Relaxed structures from a DFT study of interstitial Li at the As core of the Lomer edge dislocation in GaAs (F-43m)

They can include metastable forms and reference structures, such as a clean host or a free molecule. Learned potentials proposed many of the starting structures, and made any amorphous part.

The defect in the dipole's cell (As280Ga280Li, charge +1), relaxed in r2SCAN:
561
Lattice="19.9079 -20.1493 -2.0116 19.9108 20.1493 1.9971 0 0 16.0337" pbc="T T T"
Ga 19.947 -18.006 -0.007
As 22.042 -16.569 -0.008
As 18.071 -16.514 -0.007
Ga 20.428 -12.258 -0.006
Ga 24.427 -12.296 -0.009
Ga 16.54 -12.143 -0.006
Ga 12.629 -11.977 -0.005
As 26.513 -10.896 0.002
As 18.527 -10.755 -0.006
As 22.448 -10.822 0.001
As 10.614 -10.672 -0.004
As 14.636 -10.678 -0.006
Ga 8.633 -6.674 -0.003
Ga 12.595 -6.674 -0.005
Ga 16.491 -6.565 -0.005
Ga 20.353 -6.477 -0.001
Ga 24.334 -6.463 0.03
Ga 28.529 -6.37 0.034
Ga 32.6 -6.383 -0.006
As 10.614 -5.36 -0.004
As 6.728 -5.223 -0.003
As 14.5 -5.223 -0.005
As 18.348 -5.035 -0.007
As 22.299 -5.017 -0.005
As 34.701 -4.976 -0.011
As 26.358 -4.95 0.022
As 30.551 -4.841 -0.008
Ga 9.398 -1.238 -0.004
Ga 11.832 -1.238 -0.004
Ga 5.553 -0.824 -0.001
Ga 15.677 -0.822 -0.006
Ga 1.54 -0.745 0
Ga 19.688 -0.739 -0.006
Ga 23.723 -0.683 -0.007
Ga 37.323 -0.699 -0.013
Ga 27.814 -0.606 -0.009
Ga 33.234 -0.616 -0.01
As 19.554 -19.406 1.997
Ga 18.286 -15.098 1.997
Ga 22.254 -15.146 1.996
As 20.325 -13.677 1.998
As 24.345 -13.741 1.998
As 16.474 -13.519 1.999
Ga 18.522 -9.363 1.999
Ga 22.442 -9.369 2.002
Ga 26.502 -9.395 1.998
Ga 10.614 -9.33 2
Ga 14.623 -9.333 1.999
As 8.606 -8.015 2.001
As 12.622 -8.015 1.999
As 16.574 -7.933 1.999
As 20.464 -7.9 2
As 24.46 -7.935 2.008
As 28.52 -7.881 2.009
Ga 10.615 -4.028 2
Ga 6.846 -3.863 2.001
Ga 14.384 -3.863 2
Ga 18.154 -3.623 1.999
Ga 22.119 -3.589 2.006
Ga 26.213 -3.474 2.044
Ga 34.835 -3.52 1.994
Ga 30.539 -3.351 2.002
As 8.791 -2.51 2
As 12.439 -2.511 2.001
As 5.121 -2.215 2.003
As 16.107 -2.213 1.998
As 20.042 -2.145 1.998
As 24.046 -2.108 1.997
As 36.993 -2.118 1.991
As 28.228 -2.012 1.993
As 32.832 -2.021 1.994
Ga 8.182 1.906 2.002
Ga 13.053 1.908 1.999
Ga 4.052 2.094 2.004
Ga 17.181 2.098 1.997
Ga 21.192 2.151 1.997
Ga 25.129 2.213 1.998
Ga 35.921 2.206 1.991
Ga 28.793 2.686 1.994
Ga 32.259 2.684 1.993
As 10.618 3.103 2.001
As 6.239 3.464 2.003
As 14.995 3.465 1.999
As 19.098 3.584 1.998
As 23.068 3.64 1.997
As 26.771 3.936 1.994
As 34.282 3.933 1.992
As 30.527 4.28 1.993
Ga 8.607 7.703 2.002
Ga 12.648 7.708 2.001
Ga 16.718 7.862 1.999
Ga 20.707 7.9 1.997
Ga 24.598 8.009 1.995
Ga 28.511 8.173 1.994
As 10.623 9.232 2.011
As 14.637 9.262 2
As 18.692 9.336 1.998
As 22.612 9.397 1.996
As 26.504 9.472 1.995
Ga 24.646 13.586 1.995
Ga 16.773 13.678 2
Ga 20.778 13.673 1.997
As 18.827 15.122 1.998
As 22.788 15.112 1.996
Ga 19.948 -18.005 4.001
As 22.043 -16.567 4.001
As 18.072 -16.514 4.001
Ga 20.434 -12.252 4.002
Ga 24.43 -12.285 4
Ga 16.541 -12.142 4.002
Ga 12.629 -11.977 4.003
As 26.512 -10.884 4
As 18.529 -10.755 4.003
As 22.45 -10.815 4.002
As 10.615 -10.672 4.004
As 14.636 -10.677 4.003
Ga 8.633 -6.674 4.005
Ga 12.595 -6.674 4.003
Ga 16.493 -6.564 4.003
Ga 20.359 -6.474 4.003
Ga 24.369 -6.462 4.006
Ga 28.479 -6.369 4.005
Ga 32.591 -6.377 3.999
As 10.614 -5.36 4.004
As 6.728 -5.223 4.005
As 14.501 -5.223 4.004
As 18.35 -5.036 4.002
As 22.311 -5.025 4.003
As 26.356 -4.976 4.005
As 34.698 -4.976 3.997
As 30.532 -4.85 4
Ga 9.398 -1.238 4.004
Ga 11.832 -1.238 4.005
Ga 5.553 -0.824 4.007
Ga 15.676 -0.821 4.002
Ga 1.54 -0.744 4.008
Ga 19.687 -0.738 4.003
Ga 23.723 -0.686 4.005
Ga 37.324 -0.699 3.995
Ga 27.817 -0.609 4.002
Ga 33.235 -0.616 3.998
As 7.749 0.528 4.007
As 13.481 0.529 4.003
As 3.676 0.693 4.008
As 17.553 0.695 4.001
As 21.583 0.748 4.001
As 25.621 0.822 4.001
As 35.43 0.817 3.995
As 29.283 1.349 3.998
As 31.77 1.345 3.997
Ga 10.622 4.627 4.005
Ga 6.402 4.905 4.007
Ga 14.837 4.907 4.003
Ga 18.888 5.008 4.002
Ga 22.852 5.056 4.001
Ga 26.68 5.309 3.999
Ga 34.37 5.306 3.996
Ga 30.526 5.58 3.997
As 8.584 6.209 4.008
As 12.656 6.209 4.006
As 16.798 6.41 4.003
As 20.815 6.477 4.001
As 24.666 6.632 3.999
As 28.517 6.839 3.998
As 32.536 6.838 3.996
Ga 10.634 10.743 4.012
Ga 14.653 10.751 4.005
Ga 18.694 10.781 4.003
Ga 22.615 10.79 4
Ga 26.516 10.817 3.999
As 16.683 12.219 4.004
As 20.674 12.25 4.001
As 24.565 12.218 3.999
As 12.64 12.272 4.008
Ga 22.983 16.523 4.001
Ga 19.015 16.552 4.002
As 21.094 18 4.001
As 19.554 -19.406 6.005
Ga 18.288 -15.097 6.005
Ga 22.255 -15.144 6.004
As 20.326 -13.675 6.005
As 24.346 -13.738 6.003
As 16.475 -13.519 6.007
Ga 18.524 -9.361 6.006
Ga 22.448 -9.367 6.003
Ga 26.501 -9.391 6.002
Ga 10.614 -9.33 6.008
Ga 14.623 -9.332 6.007
As 8.606 -8.015 6.01
As 12.622 -8.015 6.007
As 16.575 -7.933 6.007
As 20.466 -7.9 6.004
As 24.462 -7.929 6.003
As 28.514 -7.874 6.002
Ga 10.614 -4.028 6.008
Ga 6.845 -3.863 6.009
Ga 14.384 -3.863 6.008
Ga 18.155 -3.623 6.005
Ga 22.124 -3.588 6.004
Ga 26.219 -3.506 6.002
Ga 34.835 -3.519 6
Ga 30.533 -3.351 6.001
As 8.791 -2.511 6.008
As 12.439 -2.512 6.009
As 5.121 -2.214 6.011
As 16.107 -2.213 6.006
As 20.044 -2.146 6.005
As 24.055 -2.113 6.004
As 36.994 -2.118 5.999
As 28.224 -2.018 6.002
As 32.831 -2.022 6
Ga 8.182 1.907 6.011
Ga 13.052 1.909 6.007
Ga 4.052 2.095 6.012
Ga 17.181 2.099 6.005
Ga 21.191 2.151 6.004
Ga 25.128 2.213 6.004
Ga 35.922 2.206 5.999
Ga 28.793 2.686 6.002
Ga 32.259 2.683 6.001
As 10.618 3.104 6.01
As 6.239 3.466 6.011
As 14.995 3.466 6.008
As 19.098 3.585 6.006
As 23.068 3.64 6.005
As 26.771 3.936 6.002
As 34.282 3.933 6
As 30.527 4.28 6.001
Ga 8.604 7.716 6.01
Ga 12.642 7.714 6.009
Ga 16.717 7.864 6.007
Ga 20.706 7.9 6.005
Ga 24.598 8.01 6.003
Ga 28.511 8.173 6.002
As 10.622 9.24 6.012
As 14.635 9.263 6.009
As 18.692 9.336 6.007
As 22.612 9.397 6.004
As 26.504 9.472 6.003
Ga 24.646 13.586 6.003
Ga 16.771 13.679 6.008
Ga 20.777 13.673 6.006
As 18.826 15.121 6.006
As 22.788 15.112 6.005
Ga 19.948 -18.006 8.009
As 22.042 -16.568 8.008
As 18.072 -16.514 8.009
Ga 20.434 -12.253 8.008
Ga 24.43 -12.285 8.007
Ga 16.541 -12.142 8.01
Ga 12.629 -11.977 8.012
As 26.512 -10.884 8.005
As 18.528 -10.755 8.009
As 22.45 -10.815 8.005
As 10.615 -10.672 8.013
As 14.636 -10.678 8.011
Ga 8.633 -6.674 8.014
Ga 12.595 -6.674 8.011
Ga 16.493 -6.564 8.01
Ga 20.359 -6.474 8.005
Ga 24.369 -6.462 7.999
Ga 28.478 -6.369 7.998
Ga 32.591 -6.377 8.002
As 10.614 -5.36 8.013
As 6.728 -5.223 8.014
As 14.501 -5.224 8.012
As 18.35 -5.036 8.009
As 22.311 -5.025 8.005
As 26.356 -4.976 7.999
As 34.698 -4.976 8.004
As 30.532 -4.85 8.002
Ga 9.398 -1.238 8.012
Ga 11.832 -1.238 8.013
Ga 5.553 -0.824 8.015
Ga 15.676 -0.821 8.01
Ga 1.54 -0.744 8.016
Ga 19.687 -0.738 8.007
Ga 23.723 -0.686 8.002
Ga 37.325 -0.699 8.003
Ga 27.817 -0.609 8.002
Ga 33.235 -0.616 8.003
As 7.749 0.529 8.015
As 13.481 0.529 8.011
As 3.676 0.693 8.016
As 17.553 0.695 8.009
As 21.582 0.748 8.008
As 25.621 0.822 8.008
As 35.43 0.817 8.002
As 29.283 1.349 8.006
As 31.77 1.345 8.005
Ga 10.62 4.63 8.013
Ga 6.402 4.908 8.015
Ga 14.836 4.908 8.011
Ga 18.887 5.009 8.01
Ga 22.852 5.056 8.009
Ga 26.68 5.309 8.007
Ga 34.371 5.306 8.004
Ga 30.526 5.58 8.005
As 8.583 6.212 8.013
As 12.655 6.21 8.012
As 16.798 6.411 8.011
As 20.815 6.477 8.009
As 24.666 6.632 8.007
As 28.517 6.839 8.006
As 32.536 6.838 8.004
Ga 10.624 10.748 8.013
Ga 14.65 10.753 8.012
Ga 18.693 10.781 8.011
Ga 22.614 10.79 8.008
Ga 26.516 10.817 8.007
As 16.682 12.219 8.011
As 20.673 12.25 8.01
As 24.565 12.218 8.007
As 12.636 12.273 8.012
Ga 22.983 16.523 8.009
Ga 19.015 16.553 8.01
As 21.094 18 8.009
As 19.553 -19.407 10.014
Ga 18.286 -15.099 10.013
Ga 22.254 -15.146 10.012
As 20.325 -13.677 10.011
As 24.345 -13.741 10.009
As 16.475 -13.519 10.015
Ga 18.522 -9.363 10.013
Ga 22.442 -9.369 10.004
Ga 26.502 -9.395 10.006
Ga 10.614 -9.331 10.017
Ga 14.623 -9.333 10.015
As 8.606 -8.015 10.018
As 12.622 -8.015 10.016
As 16.574 -7.933 10.014
As 20.464 -7.9 10.009
As 24.46 -7.935 9.998
As 28.52 -7.881 9.995
Ga 10.615 -4.028 10.017
Ga 6.846 -3.863 10.018
Ga 14.384 -3.863 10.015
Ga 18.154 -3.623 10.011
Ga 22.119 -3.588 10.002
Ga 26.213 -3.474 9.96
Ga 34.836 -3.52 10.007
Ga 30.539 -3.351 10
As 8.791 -2.51 10.017
As 12.439 -2.511 10.017
As 5.121 -2.214 10.019
As 16.107 -2.213 10.014
As 20.042 -2.145 10.012
As 24.046 -2.108 10.01
As 36.994 -2.118 10.007
As 28.228 -2.012 10.011
As 32.832 -2.021 10.007
Ga 8.182 1.907 10.018
Ga 13.052 1.909 10.015
Ga 4.052 2.095 10.02
Ga 17.181 2.098 10.013
Ga 21.191 2.151 10.012
Ga 25.129 2.213 10.01
Ga 35.922 2.206 10.006
Ga 28.793 2.686 10.01
Ga 32.259 2.684 10.009
As 10.618 3.104 10.016
As 6.239 3.466 10.018
As 14.995 3.465 10.015
As 19.098 3.584 10.014
As 23.068 3.64 10.013
As 26.771 3.936 10.011
As 34.282 3.933 10.008
As 30.527 4.28 10.009
Ga 8.604 7.716 10.017
Ga 12.642 7.714 10.015
Ga 16.717 7.863 10.015
Ga 20.706 7.9 10.013
Ga 24.598 8.009 10.012
Ga 28.511 8.173 10.011
As 10.622 9.24 10.014
As 14.635 9.263 10.015
As 18.692 9.336 10.015
As 22.612 9.397 10.012
As 26.504 9.472 10.011
Ga 24.646 13.586 10.012
Ga 16.771 13.679 10.015
Ga 20.777 13.673 10.014
As 18.826 15.121 10.014
As 22.788 15.112 10.013
Ga 19.947 -18.007 12.018
As 22.041 -16.569 12.016
As 18.071 -16.515 12.017
Ga 20.428 -12.258 12.015
Ga 24.427 -12.296 12.016
Ga 16.539 -12.143 12.019
Ga 12.629 -11.977 12.02
As 26.512 -10.896 12.002
As 18.527 -10.755 12.018
As 22.449 -10.822 12.005
As 10.615 -10.672 12.021
As 14.636 -10.677 12.019
Ga 8.633 -6.674 12.022
Ga 12.595 -6.674 12.02
Ga 16.491 -6.565 12.018
Ga 20.353 -6.477 12.01
Ga 24.333 -6.463 11.976
Ga 28.528 -6.37 11.971
Ga 32.6 -6.383 12.007
As 10.614 -5.36 12.021
As 6.728 -5.223 12.022
As 14.5 -5.223 12.02
As 18.348 -5.036 12.017
As 22.299 -5.017 12.013
As 34.701 -4.976 12.012
As 26.358 -4.95 11.982
As 30.551 -4.841 12.01
Ga 9.398 -1.238 12.021
Ga 11.832 -1.238 12.021
Ga 5.553 -0.824 12.024
Ga 15.676 -0.822 12.018
Ga 1.54 -0.745 12.024
Ga 19.688 -0.739 12.016
Ga 23.723 -0.683 12.014
Ga 37.323 -0.699 12.011
Ga 27.814 -0.607 12.014
Ga 33.234 -0.616 12.01
As 7.749 0.528 12.023
As 13.482 0.529 12.019
As 3.676 0.693 12.024
As 17.554 0.694 12.017
As 21.583 0.748 12.016
As 25.622 0.823 12.016
As 35.429 0.817 12.011
As 29.284 1.348 12.014
As 31.771 1.347 12.014
Ga 10.622 4.627 12.021
Ga 6.402 4.905 12.023
Ga 14.838 4.907 12.019
Ga 18.888 5.008 12.018
Ga 22.852 5.056 12.017
Ga 26.68 5.309 12.015
Ga 34.371 5.306 12.012
Ga 30.526 5.58 12.014
As 8.584 6.209 12.019
As 12.656 6.209 12.018
As 16.799 6.41 12.019
As 20.815 6.477 12.018
As 24.666 6.632 12.016
As 28.517 6.839 12.015
As 32.536 6.838 12.013
Ga 10.633 10.744 12.014
Ga 14.653 10.751 12.019
Ga 18.694 10.781 12.019
Ga 22.615 10.79 12.017
Ga 26.516 10.817 12.016
As 16.683 12.219 12.019
As 20.674 12.25 12.018
As 24.565 12.218 12.016
As 12.64 12.272 12.017
Ga 22.983 16.523 12.017
Ga 19.015 16.552 12.019
As 21.094 18 12.017
As 19.553 -19.407 14.022
Ga 18.285 -15.099 14.022
Ga 22.252 -15.148 14.021
As 20.325 -13.677 14.021
As 24.345 -13.744 14.02
As 16.474 -13.519 14.023
Ga 18.517 -9.365 14.023
Ga 22.389 -9.41 14.02
Ga 26.501 -9.447 14.019
Ga 10.614 -9.331 14.025
Ga 14.621 -9.333 14.023
As 8.606 -8.015 14.026
As 12.621 -8.015 14.024
As 24.418 -7.953 14.02
As 16.572 -7.932 14.023
As 20.455 -7.894 14.021
As 28.553 -7.887 14.019
Li 26.441 -6.473 14.02
Ga 10.615 -4.029 14.025
Ga 6.846 -3.863 14.026
Ga 14.384 -3.863 14.025
Ga 18.155 -3.624 14.022
Ga 22.121 -3.587 14.02
Ga 26.216 -3.466 14.019
Ga 34.837 -3.522 14.017
Ga 30.545 -3.347 14.018
As 8.791 -2.51 14.025
As 12.439 -2.511 14.026
As 5.121 -2.215 14.028
As 16.108 -2.213 14.023
As 20.043 -2.146 14.022
As 24.046 -2.106 14.02
As 36.993 -2.118 14.016
As 28.233 -2.01 14.019
As 32.835 -2.02 14.017
Ga 8.182 1.906 14.027
Ga 13.053 1.908 14.023
Ga 4.051 2.094 14.029
Ga 17.182 2.098 14.022
Ga 21.192 2.15 14.021
Ga 25.129 2.213 14.021
Ga 35.92 2.205 14.015
Ga 28.794 2.686 14.019
Ga 32.259 2.685 14.018
As 10.618 3.103 14.025
As 6.239 3.464 14.026
As 14.996 3.465 14.023
As 19.099 3.584 14.022
As 23.068 3.64 14.022
As 26.771 3.936 14.019
As 34.282 3.934 14.017
As 30.527 4.281 14.018
Ga 8.607 7.703 14.025
Ga 12.648 7.707 14.023
Ga 16.718 7.862 14.023
Ga 20.707 7.9 14.022
Ga 24.598 8.009 14.02
Ga 28.511 8.173 14.019
As 10.623 9.232 14.014
As 14.637 9.262 14.023
As 18.692 9.336 14.023
As 22.612 9.397 14.021
As 26.504 9.472 14.02
Ga 24.646 13.586 14.02
Ga 16.773 13.678 14.023
Ga 20.778 13.673 14.022
As 18.827 15.122 14.023
As 22.788 15.112 14.021
As 7.749 0.528 16.031
As 13.482 0.528 16.028
As 3.676 0.692 16.033
As 17.554 0.694 16.026
As 21.583 0.748 16.026
As 25.622 0.823 16.026
As 35.429 0.817 16.02
As 29.284 1.349 16.023
As 31.77 1.347 16.021
Ga 10.623 4.625 16.03
Ga 6.402 4.902 16.031
Ga 14.838 4.906 16.028
Ga 18.888 5.008 16.027
Ga 22.852 5.056 16.026
Ga 26.68 5.309 16.024
Ga 34.37 5.306 16.022
Ga 30.526 5.58 16.023
As 8.584 6.206 16.03
As 12.657 6.208 16.029
As 16.799 6.41 16.028
As 20.815 6.477 16.026
As 24.666 6.632 16.024
As 28.517 6.839 16.023
As 32.535 6.838 16.021
Ga 10.681 10.7 16.03
Ga 14.657 10.747 16.029
Ga 18.694 10.78 16.027
Ga 22.615 10.79 16.025
Ga 26.516 10.817 16.024
As 16.684 12.219 16.028
As 20.674 12.25 16.026
As 24.565 12.218 16.024
As 12.645 12.274 16.029
Ga 22.983 16.523 16.026
Ga 19.015 16.552 16.027
As 21.094 18 16.026
